Compound & Symmetry & System & Theory & Remark & Result \\
\hline
ScSbSe3 & P21/m & - & BEEF-vdW & - & orientationally averaged effective hole mass (harmonic average) 0.844 m₀ \\
AlB$_{2}$P$_{2}$As & #119 & - & PBEsol & - & orientationally averaged effective hole mass (harmonic average) 0.281 m₀; Voigt–Reuss–Hill shear modulus 88.10 GPa; E$_{Hill}$ 213.6 GPa; stiffness matrix element C11 253.8 GPa; stiffness matrix element C12 31.40 GPa \\
Hg₄Mg₆SeSTe₈ & Pm & - & TASK & - & orientationally averaged effective hole mass (harmonic average) 0.290 m₀ \\
YSnSbO$_{6}$ & #162 & - & r2SCAN & - & orientationally averaged effective hole mass (harmonic average) 4.284 m₀ \\
beta-TeI & #12 & two-dimensional crystal, 1L & LDA & - & orientationally averaged effective hole mass (harmonic average) 0.314 m₀ \\
CoTeBr & C2/m & - & rVV10 & - & orientationally averaged effective hole mass (harmonic average) 1.318 m₀; Voigt–Reuss–Hill shear modulus 18.48 GPa; E$_{Hill}$ 47.47 GPa; Poisson's ratio (Voigt–Reuss–Hill average) 0.284 \\
Ge$_{2}$SnF$_{8}$ & #12 & two-dimensional crystal, 3-layer & rVV10 & - & orientationally averaged effective hole mass (harmonic average) 2.095 m₀ \\
CaTi$_{2}$O$_{5}$ & #2 & - & PBEsol & doubtful & orientationally averaged effective hole mass (harmonic average) 4.460 m₀ \\